Q: What does r2SCAN give for YAsF₁₄B₂ in P2₁/m?
A: The G is 23 GPa and the modulus of elasticity in tension is 59 GPa.

Q: What does HSE06 give for Ti₃O₃N₂ in Cmc2₁?
A: The computed band gap is 2.80 eV.

Q: What does r2SCAN+rVV10 give for BaLa2O4 in Fd-3m?
A: The G is 26 GPa and the modulus of elasticity in tension is 73 GPa.

Q: What does r2SCAN+D4 give for the Bi₂Au₅Sb₄(134̄) surface in C2/c?
A: The γ_surf is 0.60 J/m2.

Task: estimate the r2SCAN result for Al₃Y₅Sr₃Ba₄SiO₁₈N₂ in Pm.
Answer: formation energy from the elements -3.17 eV/atom

Q: What does HSE06 give for Ga₂InZnAs₃Te in Pc?
A: The computed band gap is 1.17 eV.

Task: estimate the r2SCAN result for Pt15Zn13Al4 in P4mm.
Answer: B0 186 GPa

Task: estimate the r2SCAN+rVV10 result for Mo₂Ta₅Pd₂N₆ in R3m.
Answer: density ρ 13.38 g cm⁻³, ΔE vs. competing phases 34 meV per atom, cohesive energy 7.12 eV/atom and N(EF) 0.22 per eV per atom

Task: estimate the r2SCAN+rVV10 result for In₂Te₅ in I4/m.
Answer: density ρ 5.97 g cm⁻³, ΔE vs. competing phases -9 meV per atom and cohesive energy 2.85 eV/atom

Task: estimate the r2SCAN result for the TaTiMg₄N₆(131) surface in C2.
Answer: γ_surf 0.95 J/m2

Q: What does r2SCAN give for the HfMgAs₂(011̄3) surface in P3̄m1?
A: The work function is 3.91 eV.

Task: estimate the r2SCAN result for Cu18Au6TlTe in Pmmm.
Answer: elongation of the equilibrium crystal shape 1.01, fraction of the Wulff shape covered by the predominant {hkl} family 73 % and area-weighted mean surface energy from the Wulff construction 0.51 J/m2

Q: What does r2SCAN+rVV10 give for CsLi2Zn10Al3 in P-62m?
A: The area-weighted mean surface energy from the Wulff construction is 0.60 J/m2, the fraction of the Wulff shape covered by the predominant {hkl} family is 45 %, the particle flatness (Wulff model) is 1.81, the elongation of the equilibrium crystal shape is 1, the Wadell sphericity of the Wulff polyhedron is 0.85 and the formation energy at a particle size of 5 nm is 0.048 eV/atom.

Task: estimate the r2SCAN result for Co₂₇Mn₂₆Th in Pm3̄m.
Answer: computed band gap 0.00 eV

Task: estimate the r2SCAN result for CuKCO₃ in C2/m.
Answer: net magnetization 0.00 Bohr magnetons per atom

Task: estimate the r2SCAN+rVV10 result for RaSmCdPSe2 in Pnma.
Answer: formation energy from the elements -1.60 eV/atom

Q: What does QSGW with the vertex give for SnIrTe in P21/c?
A: The Eg (QSGW with vertex corrections) is 0.25 eV and the minimum direct band gap from QSGW with vertex corrections is 0.62 eV.

Task: estimate the r2SCAN+U ΔSCF, scaled to measurement result for BaSrSF2 in P3m1.
Answer: position of the lowest-energy 4f-5d absorption band of trivalent cerium 3.45 eV and emission energy Eem of the 5d → 4f transition of Ce³⁺ 3.14 eV

Q: What does r2SCAN give for GdNaCs₂H₂F₄ in P3̄m1?
A: The G is 17 GPa and the modulus of elasticity in tension is 43 GPa.

Q: What does HSE06 give for GeSi7C8 in F-43m?
A: The computed band gap is 2.28 eV.

Task: estimate the r2SCAN result for RhZrSb in Pnma.
Answer: formation energy from the elements -0.90 eV/atom

Q: What does r2SCAN give for Pt₅ThSi in P4/mmm?
A: The density ρ is 16.86 g cm⁻³, the ΔE vs. competing phases is 21 meV per atom, the cohesive energy is 6.54 eV/atom and the N(EF) is 0.27 per eV per atom.

Task: estimate the r2SCAN result for Ag₈Pt₄₂Ni₂₁Mg in P3m1.
Answer: net magnetization 0.09 Bohr magnetons per atom

Q: What does r2SCAN+rVV10 give for CuNdLi₂OSeS in Pmmn?
A: The cell volume per atom is 16.3 Å³ per atom.